Calculated properties

compound, space group, case, theory, remark, result
"Ta(110) slab, initially bare, with Cl surface coverage of 19.6 atoms per square nanometre", -, "reaction Cl(g) → Cl(surface), A = 0.92 nm² per surface cell", r2SCAN+rVV10, "this method missed its lab check; a rebuilt layer, which a real surface needn't reach", mean ΔE_rxn from zero up to this coverage -3.64 eV
substitutional antimony on an ruthenium site in a-Ru₅₀Zr₅₀, -, mean of the per-site values, r2SCAN, not checked against measurements; a learned potential made the glass, E_sub with μ_Sb and μ_Ru set to the bulk elements -0.52 eV
bare W(110) surface, -, "B atom (in B2H5; bonded to 4 H and B) of the adsorbed product of the step B2H6 → H* + B2H5* (B2H6 dissociates at its B-H bond), adsorbate coverage of 0.88 per nm²", PBEsol ΔSCF on r2SCAN+rVV10 geometries, "its lab check passed, but had no case like this; the product may have lower forms", "B 1s BE (vs. EF, one-point calibration to experiment) 188.58 eV"
HfO₄Zr, Pc, "Sc–Y complex (Sc_Hf–Y_Hf), polar orthorhombic phase, Hf and Zr in alternate (001) planes, charge 0, atom: O with 2 Zr at 2.07 to 2.20 Å, 1 Sc at 2.09 Å and 1 Y at 2.30 Å, 2.1 Å from the defect", PBEsol ΔSCF on r2SCAN geometries, such values missed their lab check, ΔEB(O 1s) relative to the same site in the perfect lattice -0.42 eV; ΔEB(O 1s) relative to the perfect-crystal O site average -0.19 eV